r²SCAN gives Ga4ScY (Immm) an electrons per atom (filled shells, Y 4d) of 2.1, a band centre from the Fermi level (filled shells, Y 4d) of -2.21 eV, an electrons per atom (filled shells, Sc 3d) of 1.7, a band centre from the Fermi level (filled shells, Sc 3d) of -1.47 eV, an electrons per atom (filled shells, Ga 4s) of 0.9 and a band centre from the Fermi level (filled shells, Ga 4s) of -7.40 eV.

r²SCAN gives Fe4Ti3Ge4 (Immm) an electrons per atom (filled shells, Ti 3d) of 2.9, a band centre from the Fermi level (filled shells, Ti 3d) of -1.87 eV, an electrons per atom (filled shells, Fe 3d) of 6.8, a band centre from the Fermi level (filled shells, Fe 3d) of -2.63 eV, an electrons per atom (filled shells, Ge 4s) of 1.4 and a band centre from the Fermi level (filled shells, Ge 4s) of -9.59 eV.

r²SCAN gives Ni2YbP2 (I4/mmm) an electrons per atom (filled shells, Yb 5d) of 2.2, an electrons per atom (filled shells, Yb 4f) of 13.7, a band centre from the Fermi level (filled shells, Yb 4f) of -0.42 eV, an electrons per atom (filled shells, Ni 3d) of 8.9, a band centre from the Fermi level (filled shells, Ni 3d) of -2.44 eV and an electrons per atom (filled shells, P 3p) of 3.7.

r²SCAN+rVV10 predicts that SnPb5Cl12 (C2/m) has an electrons per atom (filled shells, Cl 3p) of 5.5 and a band centre from the valence band top (filled shells, Cl 3p) of -2.42 eV.

r²SCAN predicts that In4Ag2Ba3 (C2/m) has an electrons per atom (filled shells, In 5p) of 2.6 and a band centre from the Fermi level (filled shells, In 5p) of -1.51 eV.

r²SCAN+rVV10 predicts that Sn3Te (P4/mmm) has an electrons per atom (filled shells, Sn 5s) of 1.6, a band centre from the Fermi level (filled shells, Sn 5s) of -6.95 eV, an electrons per atom (filled shells, Sn 5p) of 2.3, a band centre from the Fermi level (filled shells, Sn 5p) of -3.25 eV, an electrons per atom (filled shells, Te 5s) of 1.8 and a band centre from the Fermi level (filled shells, Te 5s) of -11.85 eV.

r²SCAN gives VSc2C2 (C2/c) an electrons per atom (filled shells, Sc 3d) of 1.8, an electrons per atom (filled shells, V 3d) of 3.7, a band centre from the Fermi level (filled shells, V 3d) of -2.55 eV, an electrons per atom (filled shells, C 2p) of 3.4 and a band centre from the Fermi level (filled shells, C 2p) of -3.06 eV.

r²SCAN+rVV10 gives C11H17NO5 (P21) an electrons per atom (filled shells, C 2p) of 2.7, a band centre from the valence band top (filled shells, C 2p) of -4.83 eV, an electrons per atom (filled shells, H 1s) of 0.7, a band centre from the valence band top (filled shells, H 1s) of -5.00 eV, an electrons per atom (filled shells, O 2p) of 4.5 and a band centre from the valence band top (filled shells, O 2p) of -3.41 eV.

r²SCAN predicts that LiAcPuO6 (P312) has an electrons per atom (filled shells, Ac 6d) of 0.9, a band centre from the valence band top (filled shells, Ac 6d) of -2.71 eV, an electrons per atom (filled shells, Ac 5f) of 0.4, a band centre from the valence band top (filled shells, Ac 5f) of -2.02 eV, an electrons per atom (filled shells, Pu 6d) of 1.7 and a band centre from the valence band top (filled shells, Pu 6d) of -3.60 eV.

r²SCAN+rVV10 predicts that C22H18O6 (C2) has an electrons per atom (filled shells, C 2p) of 2.7, a band centre from the valence band top (filled shells, C 2p) of -4.98 eV, an electrons per atom (filled shells, H 1s) of 0.7, a band centre from the valence band top (filled shells, H 1s) of -5.54 eV, an electrons per atom (filled shells, O 2p) of 4.4 and a band centre from the valence band top (filled shells, O 2p) of -3.83 eV.

r²SCAN gives Cu6SnWS8 (F-43m) an electrons per atom (filled shells, S 3p) of 4.7 and a band centre from the valence band top (filled shells, S 3p) of -4.11 eV.

r²SCAN gives Ga12Zn6Ba (R-3m) an electrons per atom (filled shells, Ba 5p) of 5.9, a band centre from the Fermi level (filled shells, Ba 5p) of -14.15 eV, an electrons per atom (filled shells, Zn 3d) of 9.9, a band centre from the Fermi level (filled shells, Zn 3d) of -7.77 eV, an electrons per atom (filled shells, Ga 4s) of 1.4 and a band centre from the Fermi level (filled shells, Ga 4s) of -5.87 eV.

r²SCAN gives Zn5PdMg2 (I4/mmm) an electrons per atom (filled shells, Pd 4d) of 9.6, a band centre from the Fermi level (filled shells, Pd 4d) of -3.49 eV, an electrons per atom (filled shells, Zn 3d) of 10 and a band centre from the Fermi level (filled shells, Zn 3d) of -7.81 eV.

r²SCAN+rVV10 gives Au2AgNaBr6 (P1) an electrons per atom (filled shells, Ag 4d) of 9.8, a band centre from the valence band top (filled shells, Ag 4d) of -3.16 eV, an electrons per atom (filled shells, Au 5d) of 9.5, a band centre from the valence band top (filled shells, Au 5d) of -3.70 eV, an electrons per atom (filled shells, Br 4p) of 5.4 and a band centre from the valence band top (filled shells, Br 4p) of -2.86 eV.

r²SCAN predicts that Cu4SrSi (Cmmm) has an electrons per atom (filled shells, Cu 3d) of 9.8, a band centre from the Fermi level (filled shells, Cu 3d) of -3.22 eV, an electrons per atom (filled shells, Si 3p) of 3.7 and a band centre from the Fermi level (filled shells, Si 3p) of -3.50 eV.

r²SCAN predicts that Pd3IrSc2Ge4 (P-4m2) has an electrons per atom (filled shells, Ge 4s) of 1.4, a band centre from the Fermi level (filled shells, Ge 4s) of -9.18 eV, an electrons per atom (filled shells, Ge 4p) of 2.9 and a band centre from the Fermi level (filled shells, Ge 4p) of -3.84 eV.